First-principles data

the Rh_Si defect 0.3 Å beneath the Ni/Si-terminated (111) surface of NiSi (c > a > b cell setting, Rh does not stay on the site when relaxed) was studied in rev-vdW-DF2 (remark: this method missed its lab check on pure metals; a host atom moved far off its site), where its Rh-for-Si substitution energy vs. solid rhodium and silicon equals 0.92 eV and its energy change on moving the impurity to this site from an equivalent site 4.9 Å below the surface equals -0.77 eV. Within r²SCAN+rVV10, the etch step *Ta + *F → TaF(g) (the Ta is an adatom, and takes F from the terrace) on Ta(110) with a terrace F coverage of 0.8 nm⁻² (1.23 nm² slab cell) is found to have a ZPE correction to E_a of -0.02 eV. Within G0W0@ωB97X-D3(BJ)//ωB97X-D3(BJ), gaseous GaCl(NMe2) (name: chloro(dimethylamido)gallium) (remark: not checked against measurements) is found to have an IE of occupied level 1, numbered from the top with degenerate levels merged of 8.6 eV, an IE of occupied level 2, numbered from the top with degenerate levels merged of 8.8 eV, an IE of occupied level 3, numbered from the top with degenerate levels merged of 11.5 eV, an IE of occupied level 4, numbered from the top with degenerate levels merged of 11.6 eV, an IE of occupied level 5, numbered from the top with degenerate levels merged of 11.8 eV and an IE of occupied level 6, numbered from the top with degenerate levels merged of 12.3 eV. An In atom (bonded to 5 O and 1 H; to 6 O without the defect; 2.06 Å from the defect) at an O vacancy holding one H (charge -1; as H on metal; the missing O was bonded to 2 In and 2 Zn; nearest metals Zn at 1.9 Å, In at 2.1 Å, Zn at 2.4 Å, In at 2.5 Å and Zn at 2.9 Å) in amorphous indium zinc oxide with an atomic In:Zn ratio of 1:2 was studied in HSE06 on r²SCAN geometries (remark: such values missed their lab check, which had only other elements; a learned potential made the glass; it may ionize in a larger cell; metals trap two of the electrons, and in HSE06 such forms are almost never as stable as charge +1; includes a lasting rearrangement of the glass; the sign means little, as η is near 1), where its ¹¹⁵In nuclear quadrupole coupling constant (C_Q) equals 162 MHz.